Calculated properties

We ran PBE on the neutral O vacancy (next to 1 Ge and 2 Hf) in HfGeO$_4$ (space group No. 65) (24-atom host supercell) and found that its average nearest-neighbor outward relaxation at the defect site is -0.113 Å and its maximum host-atom displacement is 0.538 Å.